Simulation summary

Al4 Ga1 In1 N4 P2 in Cm | MS1 | near-Fermi-level density of states (DOS, window half-width ≈ 0.4 eV): 0.057 states/eV per atom